First-principles data

Within HSE06, La4Pd3Rh [Cm] (ordered, space group Cc) (remark: doubtful: it includes the strain energy of another functional's geometry) is found to have a formation energy of -1.0 eV/atom.
TiZnSn [P63/mmc] (with the lattice vectors of TiZnAl) was studied in HSE12s, where its calculated band gap equals 0.0 eV.
NaCu2InTiSe4 [P-42m] was studied in HSE06, where its density equals 4.261 g/cm³, its mean distance to the nearest neighbour equals 2.550 Å, its lattice constant a equals 5.886 Å, its lattice constant c equals 7.071 Å and its mean distance from the Na site to its 4 nearest neighbours equals 2.946 Å.
Within r2SCAN+D3(BJ), Mo2ReS4Se2 [Cm] ((001) biaxial strain, ε = -0.75%) is found to have a volume of 19 Å³/atom.
LiTiPb2O6 [R3] (-3% uniaxial strain along [1-100]) was studied in SevenNet-0 (machine-learned potential), where its volume equals 13 Å³/atom.
Cd4MnPd5 [P4/mmm] (alternating spin-up and spin-down (001) planes) was studied in r2SCAN, where its magnetic moment equals 0.0 μB/atom.
Zr8C4S [P-4m2] was studied in r2SCAN, where its formation energy equals -0.9 eV/atom.
Within HSE06, MnRhCoGe [F-43m] (-1% [111] uniaxial strain) is found to have a density of states within about 0.2 eV of the Fermi level of 0.246 states/eV per atom, a spin polarisation near the Fermi level of 42.97 % and a largest spin moment on one atom of 3.848 μB.